First-principles data

| Crystal | Space group | Case | Theory | E$_f$ [eV] |
|---|---|---|---|---|
| ZnHf2N3 | R3m | neutral Zn vacancy, Zn-rich | DFT-r2SCAN | -0.3 |
| NiScAlO$_4$ | P4$_1$22, No. 91 | neutral O vacancy, O-rich limit | r²SCAN+U | 6.3 |
| Ga$_3$F$_8$ | C2/c, No. 15 | neutral Ga vacancy, Ga-rich limit | DFT-r2SCAN | 0.3 |
| LiMgTaO4 | P4122 | neutral Ta vacancy, Ta-rich | DFT-r2SCAN | 15.6 |
| Hf$_3$NiAu$_2$Al$_2$Sn | Imm2, No. 44 | neutral Ni vacancy, Ni-rich limit | DFT-PBEsol | 2.8 |
| TaNb$_{38}$O$_{40}$ | P1, No. 1 | neutral O vacancy, O-rich limit | DFT-r2SCAN | 2.6 |
| Cd$_7$I$_{12}$ | P2/m, No. 10 | neutral Cd vacancy, Cd-rich limit | r²SCAN+rVV10 | 0.8 |
| KBa$_3$Sr$_2$Mn$_6$O$_{18}$ | P6$_3$/mcm, No. 193 | neutral O vacancy, O-rich limit | DFT-r2SCAN | 0.4 |
| Li$_{17}$Zn$_{15}$N$_{16}$ | Cmm2, No. 35 | neutral N vacancy, N-rich limit | DFT-r2SCAN | 0.5 |
| Ag$_2$BiO$_4$ | I4$_1$/a, No. 88 | neutral O vacancy, O-rich limit | DFT-r2SCAN | 0.3 |
| RbCaAu2As2 | P-6m2 | neutral Ca vacancy, Ca-rich | DFT-r2SCAN | 3.8 |
| K$_2$HgSe | Fm$\bar{3}$m, No. 225 | neutral Se vacancy, Se-rich limit | r²SCAN+rVV10 | 3.9 |
| MgZn10Al18HfO40 | C2/m | neutral O vacancy, O-rich | DFT-r2SCAN | 5.4 |
| thallium bismuth disulfide | R$\bar{3}$m, No. 166 | neutral Bi vacancy, Bi-rich limit | DFT-r2SCAN | 2.9 |
| LiSr2IrO6 | I4/m | neutral O vacancy, O-rich | DFT-r2SCAN | 0.7 |
| Ge$_5$As$_2$Te$_8$ | P$\bar{3}$m1, No. 164 | neutral Te vacancy, Te-rich limit | r²SCAN+rVV10 | 1.4 |
| wakefieldite (yttrium vanadate) | - | neutral O vacancy, O-rich limit | PBE0 | 5.2 |
| NaHf4N5 | Immm | neutral N vacancy, N-rich | DFT-r2SCAN | 3.7 |
| BiGeTe$_3$ | R$\bar{3}$, No. 148 | neutral Ge vacancy, Ge-rich limit | r²SCAN+rVV10 | 1.5 |
| Mg$_{30}$CoFeO$_{32}$ | P4/mmm, No. 123 | neutral O vacancy, O-rich limit | r²SCAN+U | 6.9 |
| AlGeSe | R$\bar{3}$m, No. 166 | neutral Se vacancy, Se-rich limit | r²SCAN+rVV10 | 4.0 |
| CCTO (calcium copper titanium oxide) | - | neutral O vacancy, O-rich limit | DFT-r2SCAN | 3.7 |
| Mg$_3$Co$_4$Al$_8$ | Fm$\bar{3}$m, No. 225 | neutral Co vacancy, Co-rich limit | DFT-r2SCAN | -1.7 |
| Sr$_2$YCu$_3$O$_7$ | Pmmm, No. 47 | neutral O vacancy, O-rich limit | DFT-r2SCAN | 1.6 |
| Pb$_3$CdRu$_4$O$_{14}$ | R$\bar{3}$m, No. 166 | neutral O vacancy, O-rich limit | DFT-r2SCAN | 0.4 |
| bismuth sulphide | P2$_1$/c, No. 14 | neutral S vacancy, S-rich limit | r²SCAN+rVV10 | 1.0 |
| KMoO$_2$ | R$\bar{3}$m, No. 166 | neutral Mo vacancy, Mo-rich limit | r²SCAN+U | 2.3 |
| Hf$_8$N$_5$ | P$\bar{4}$m2, No. 115 | neutral N vacancy, N-rich limit | DFT-r2SCAN | 3.2 |
| SrV$_2$O(PO$_4$)$_2$ | Pnma, No. 62 | neutral vanadium vacancy, V-rich limit | r²SCAN+U | 4.5 |
| Sm5Ag2Sb | I4/mcm | neutral Sb vacancy, Sb-rich | r²SCAN+rVV10 | 4.5 |
| KBaPdTaO$_6$ | R3m, No. 160 | neutral O vacancy, O-rich limit | r²SCAN+rVV10 | 2.2 |
| Si2As2H7 | P-1 | neutral Si vacancy, Si-rich | DFT-r2SCAN | 0.3 |